First-principles data

## wurtzite GaSb (space group P63mc), (21-30) surface, ending in GaSb over GaSb
r2SCAN+rVV10 results
surface energy γ: 0.62 J/m2